## Pt₃Bi₂Se₂ (space group I2₁3), after r2SCAN structural relaxation
r2SCAN + Boltzmann transport with a constant relaxation time results
remark: this method missed its lab check on Hall coefficients for a constant mean free path
ordinary R_H (295 K, B → 0): 8.48 ×10⁻¹⁰ m³/C

## transition state of the gas-phase protolysis CoCp(CO)2 + CH3OH → Co(CH3O)(CO)2 + CpH, on the singlet potential energy surface
ωB97X-D3(BJ) results
r(H–C) for the bond being formed: 1.25 Å
Mayer bond order (MBO) of the H–C bond being formed: 0.64

## reaction Ir(EtCp)(cod)* → Ir(cyclo[C(CHCH3)CHCHCHCH])(cod)* + H* on Ir(111) precovered with 5.6 NH per nm², 1.61 nm² cell, cod: 1,5-cyclooctadiene
RPBE//rev-vdW-DF2 results
remark: the layer has a lower arrangement that the search missed; the layer rearranges into a lower form than its reference; the search may have missed a lower arrangement of the layer; it binds differently on the clean surface
change in transition-state energy from the clean surface, with both energies relative to the gas: 0.67 eV

## rock salt TiN (space group Fm3̄m), after r2SCAN structural relaxation
HSE06 + Boltzmann transport with a constant mean free path results
remark: not checked against measurements
transverse orbital magnetoresistance Δρ/ρ at Bλ = 100 T nm (averaged over three axes): 0.26 %
transverse orbital magnetoresistance Δρ/ρ at Bλ = 1000 T nm (averaged over three axes): 7.8 %
orbital Δρ_∥/ρ_0 averaged over three axes at Bℓ = 100 T·nm: 0.11 %
orbital Δρ_∥/ρ_0 averaged over three axes at Bℓ = 1000 T·nm: 2.1 %

## bare amorphous Al₂O₃ substrate, reaction O-[C4H12NSi]* + HfCl4 → O-HfCl3* + [C4H12NSi]Cl* at a full inhibitor layer of (dimethylamino)trimethylsilane (bound by SiMe3(NMe2) → SiC4H12N* + CH3*; 0.9 per nm²), A = 1.11 nm² per cell
rev-vdW-DF2//r2SCAN+rVV10 results
remark: not checked against measurements; one patch of a glass that a learned potential made
adsorbed-product state energy with respect to the isolated reactants: -1.06 eV

## Al on the Si site at the (011) twin boundary in MnP-type NiSi, substitutional at a Si site 2.0 Å from the GB plane, one solute per 0.66 nm²
r2SCAN results
remark: not checked against measurements
solute segregation energy, referenced to a substitutional site in bulk NiSi (negative values favour segregation): 0.13 eV

## gaseous Mo(NHSiH2NHSiH2Cl)Cl4
ωB97M-V//ωB97X-D3(BJ) results
lowest-energy spin multiplicity: 2

## ordinary Hf–O bond in the vicinity of the interface of amorphous HfO₂ on amorphous InGa₃Zn₂O₈, 1.6 Å into the amorphous HfO2 from interface 2, total charge 0, reaction: Hf-O + HF → Hf-F + H-O
HISS results
remark: one path at one site in one model; a doubtful saddle; no saddle lies above both ends; more than one step, with one saddle converged; not checked against measurements
saddle-point energy relative to the neutral site and HF at infinite separation: 0.85 eV